Calculated properties

## tetragonal CaSr3S4 (space group P4/mmm), +3% biaxial strain in the (100) plane
PBEsol results
remark: without LO-TO splitting
ω_max(Γ): 254 1/cm